DFT results

PBEsol run on MoCr₇ in R3̄m finished: density of states within about 0.4 eV of the Fermi level = 0.824 states/eV per atom
TASK run on PtTe2 in P-3m1, Zr substituting for Pt, 1 in 9 finished: density of states within about 0.4 eV of the Fermi level = 0.321 states/eV per atom
AM05 run on ordered Hf₀.₃₇₅Ti₀.₆₂₅N in R3̄m, point defect O(N) (site 3 of 4), 12.5% O finished: density of states within about 0.4 eV of the Fermi level = 0.403 states/eV per atom
HSE06 run on Ca₆Pd₅Ag in Cmmm finished: density of states within about 0.4 eV of the Fermi level = 0.282 states/eV per atom
TASK run on Sr2Rh4AgSn3 in P-4m2 finished: density of states within about 0.4 eV of the Fermi level = 0.385 states/eV per atom
r²SCAN+D3(BJ) run on ordered ZrCuGe₀.₅Si₀.₅Sb in P4̄m2, point defect Zr(Ge)⁰, 32-atom cell finished: density of states within about 0.4 eV of the Fermi level = 0.358 states/eV per atom
HISS run on Cu₄AuSn in C2 finished: density of states within about 0.4 eV of the Fermi level = 0.204 states/eV per atom
PBEsol run on Pd5BiSe2, sheet finished: density of states within about 0.4 eV of the Fermi level = 0.600 states/eV per atom
PBEsol run on HfZr₂NbZn₈ in Cm finished: density of states within about 0.4 eV of the Fermi level = 0.894 states/eV per atom
r²SCAN+D3(BJ)-ATM run on Ca3Al2Si2 in C2/m finished: density of states within about 0.4 eV of the Fermi level = 0.279 states/eV per atom
r2SCAN run on Ag₄GeSb₃Te₈ in R3̄m finished: density of states within about 0.4 eV of the Fermi level = 0.264 states/eV per atom
PBEsol run on Ti₁₃Si₃ in Pmm2, point defect Ge(Si) (site 3 of 3), 1 in 6 finished: density of states within about 0.4 eV of the Fermi level = 1.063 states/eV per atom
rMS-RPBEl run on Pt2NiCu9 in Cmmm finished: density of states within about 0.4 eV of the Fermi level = 0.615 states/eV per atom
r2SCAN run on η-carbide-type Ti₄Cu₂O, point defect Cr(Ti) (6-fold site), 1 in 16 finished: density of states within about 0.4 eV of the Fermi level = 0.736 states/eV per atom, spin polarisation near the Fermi level = -11.71 %, net spin moment of the cell = 9.748 μB, largest spin moment on one atom = 2.857 μB
r2SCAN run on Pt₂Ge in P31m, point defect Sb(Pt) (10-fold site), 1 in 18 finished: density of states within about 0.4 eV of the Fermi level = 0.309 states/eV per atom
r²SCAN+rVV10 run on Ta₂Se in P4/nmm, point defect Ru(Ta) (13-fold site), 1 in 16 finished: density of states within about 0.4 eV of the Fermi level = 0.522 states/eV per atom
r2SCAN run on YCuAl in P6̄2m, point defect V(Cu)⁰ (next to 3 Al and 6 Y), 27-atom cell finished: density of states within about 0.4 eV of the Fermi level = 0.549 states/eV per atom
r²SCAN+rVV10 run on Pd₇CuP₂ in Fmmm, point defect Au(Pd) (12-fold site), 1 in 21 finished: density of states within about 0.4 eV of the Fermi level = 0.440 states/eV per atom
PBEsol run on Sr₂Pt₄Ga₃Sn in P4̄m2, point defect Ge(Sn), 1 in 4 finished: density of states within about 0.4 eV of the Fermi level = 0.499 states/eV per atom
HSE12 run on Sr7Bi3O2 in I4/mmm, La substituting for Sr (site 3 of 3), 1 in 14 finished: density of states within about 0.4 eV of the Fermi level = 0.374 states/eV per atom
rev-vdW-DF2 run on CsCl-type IrAl, point defect Mo(Ir), 25% Mo finished: density of states within about 0.4 eV of the Fermi level = 0.637 states/eV per atom
HSE06 run on ordered Cd₀.₂₅Hg₀.₇₅S in Pm3̄m finished: density of states within about 0.4 eV of the Fermi level = 0.227 states/eV per atom
r²SCAN+rVV10 run on CaCo₆As₄ in P6̄m2 finished: density of states within about 0.4 eV of the Fermi level = 0.657 states/eV per atom
r2SCAN run on Ni₃In in Pm3̄m, point defect Sb(In), 1 in 8 finished: density of states within about 0.4 eV of the Fermi level = 0.723 states/eV per atom, net spin moment of the cell = 6.449 μB, largest spin moment on one atom = 0.339 μB
optB86b-vdW run on Pt₂Si (diplatinum silicide) in I4/mmm, point defect Ag(Si), 1 in 8 finished: density of states within about 0.4 eV of the Fermi level = 0.290 states/eV per atom
r²SCAN+SOC run on Y3AgGa12 in P4/mmm, neutral Y vacancy (site 1 of 2), 32-atom cell finished: density of states within about 0.4 eV of the Fermi level = 0.358 states/eV per atom
LAK run on Zr4As3 in I-43d, neutral Zr vacancy, 28-atom cell finished: density of states within about 0.4 eV of the Fermi level = 0.520 states/eV per atom
r2SCAN run on La₂Rh₃Ni in R3̄m, point defect Co(Rh), 1 in 12 finished: density of states within about 0.4 eV of the Fermi level = 0.644 states/eV per atom
rMS-RPBEl run on La4Fe2AlGaC2 in I4/mmm finished: density of states within about 0.4 eV of the Fermi level = 0.669 states/eV per atom, spin polarisation near the Fermi level = 1.32 %, largest spin moment on one atom = 1.393 μB
r2SCAN run on LaGa3 in P63/mmc finished: density of states within about 0.4 eV of the Fermi level = 0.287 states/eV per atom
PBEsol run on LuB₂C in Pbam, point defect C(B)⁰ (next to 2 B and 1 C), 32-atom cell finished: density of states within about 0.4 eV of the Fermi level = 0.185 states/eV per atom
PBEsol run on Pd₇Sn in Fm3̄m, point defect Al(Sn), 1 in 4 finished: density of states within about 0.4 eV of the Fermi level = 1.126 states/eV per atom